Calculated properties

According to PBE (216 sites) and PyCCE, VV⁰ in 3C-SiC with side Ge and back Sn at (−1, −1, 0)% strain, 0.7% ¹³C and 3.5% ²⁹Si has a contact hyperfine parameter a for ¹³C on site C1 of 111 MHz, an expected number of nuclear memories per defect of 0.397, a Ramsey coherence time T2* of 0.797 µs and a Hahn-echo decay time of 1.71 ms. According to PBE (216 sites) and PyCCE, the NV⁻ defect in diamond containing 0.5% carbon-13 and strained by (+0.5, +0.5, 0)% has a contact hyperfine parameter a for ¹³C on site C1 of 117 MHz, an expected number of nuclear memories per defect of 0.176, a Ramsey coherence time T2* of 3.96 µs and a Hahn-echo decay time of 1.95 ms.